First-principles data

Within HSE06+D3, alpha-gallium germanium telluride is found to have a ΔEf of -0.3 eV atom⁻¹.
Nb5Ge3B (P6_3/mcm) was studied in r2SCAN, with independent particles, where its extinction coefficient k of the film at 365 nm equals 2.38 and its film RI at 365 nm equals 2.90.
Ba2Rh3Sn (R-3m) was studied in r2SCAN+rVV10, where its K0 equals 93 GPa.
LuMgAg (P-62m) was studied in the Boltzmann equation for a metal (r2SCAN, scaled by Ziman's formula, with PBEsol's spin-orbit correction), where its electrical resistivity due to phonon scattering at 77 K in the Ziman approximation, using r2SCAN with any correction for spin-orbit interaction equals 5.48 μΩ-cm.
Ga2SiTe (I-42d) was studied in r2SCAN+rVV10, where its phonon thermal conductivity κph in the direction where it is highest, from the Boltzmann equation with r2SCAN at room temperature equals 12.77 W/(m·K).
Within HSE06, anorthite (CAS2) (P-1) is found to have a calculated electronic band gap of 6.8 eV.
Within r2SCAN, La2S3 (Pnma) is found to have a K0 of 74 GPa.
Within r2SCAN+rVV10, the CrB-type ZrAl (041) surface (Cmcm) is found to have a work function φ of 4.3 eV.
The (011) surface of K2PdSe2 (Immm) was studied in r2SCAN+rVV10, where its surface energy γ equals 0.4 J/m^2.
Within r2SCAN with independent particles and HSE06's gap, where absorption reaches 1 per μm, Cd5TeS4 (I-4) is found to have an optical absorption edge taken at α = 1 μm⁻¹ of 2.01 eV.
Within r2SCAN, the SrTi4O9 (001) surface (Pmmn) is found to have an ionisation energy of 6.6 eV.
Within r2SCAN+rVV10, the In4S (310) surface (I4/m) is found to have a work function φ of 4.1 eV.
Within an optimally tuned hybrid with spin-orbit coupling, AuScO2 (P63/mmc) is found to have a calculated electronic band gap of 3.2 eV.
Within r2SCAN, Ag2CdZn3In2S8 (P1) is found to have a ΔEf of -0.7 eV atom⁻¹.
TlAgHgSe3 (Cm) was studied in HSE06, where its mean atomic volume equals 29 Å3/atom.
LiPrAs (P4/nmm) was studied in r2SCAN, where its ΔEf equals -1.2 eV atom⁻¹.
CuGePS (R3m) was studied in Boltzmann equation in r2SCAN (remark: without scattering by electrons), where its anisotropy factor κ_lat(max)/κ_lat(min) at room temperature from the BTE with the r2SCAN meta-GGA equals 1.14, its worst-direction phonon thermal conductivity kph at room temperature (Boltzmann transport, r2SCAN) equals 17.11 W/(m·K) and its orientationally averaged κ_lat at room temperature from r2SCAN equals 18.7 W/(m·K).
Within r2SCAN, Fe5Pt (Cmmm) is found to have a G of 83 GPa and a Young's modulus of elasticity of 219 GPa.
YCu3Ru4O12 (Im-3) was studied in r2SCAN, where its largest local moment equals 0.83 μB, its net magnetization equals 0.23 T and its absolute value of the spin polarization at EF equals 100 %.
Within HSE06, Dy2O2(CN2) (P-3m1) is found to have an a-axis lattice thermal conductivity at room temperature (BTE, HSE06) of 9.76 W/(m·K), a κL along b at room temperature (BTE, HSE06) of 9.76 W/(m·K), a component of the lattice thermal conductivity tensor along c at room temperature (DFT-HSE06, BTE) of 6.39 W/(m·K), a HSE06 BTE mean free path Λ50 at 50% thermal conductivity accumulation at room temperature of 31.1 nm, an average isotopically pure lattice thermal conductivity at room temperature (BTE, HSE06) of 8.67 W/(m·K) and a relative contribution of four-phonon processes to the scattering of heat-carrying modes at room temperature, from the Boltzmann transport equation with HSE06 of 10.1 %.
Zr3SiO8 (P-43m) was studied in Boltzmann equation in r2SCAN, where its Wigner coherence term as a fraction of the total lattice thermal conductivity at room temperature (r2SCAN, Boltzmann transport) equals 6.38 %, its anisotropy factor κ_lat(max)/κ_lat(min) at room temperature from the BTE with the r2SCAN meta-GGA equals 1.00, its minimum over directions of the r2SCAN lattice thermal conductivity (LTC) at room temperature equals 7.43 W/(m·K), its mean fractional phonon linewidth at room temperature from r²SCAN Boltzmann transport calculations equals 1.68 % and its lattice thermal conductivity (κxx + κyy + κzz)/3 at room temperature (r2SCAN, BTE) equals 7.43 W/(m·K).
Within r2SCAN, the (10-17) surface of Fe4CoAl2 (R-3m) is found to have a surface energy γ of 2.2 J/m^2.
Within optB86b-vdW, BiTe (P-3m1) is found to have a ρ of 8.05 g/cm³, a formation energy ΔEcp relative to the most competing phases of 4 meV atom⁻¹ and an electronic DOS g(EF) of 0.03 per eV per atom. Experiment gives BiTe (P-3m1) a density of 8.16 g/cm³ (tsumoite, natural mineral, directly measured).
Within r2SCAN, HfNb3C4 (Pm-3m) is found to have a photon-energy span of the hyperbolic band of 0.00 eV, a CIELAB chroma of 6, a CIELAB lightness of 67, a CIE a* of 6, a b* component in CIE L*a*b* color space of 2 and a minimum plasma frequency over polarization directions of 6.74 eV.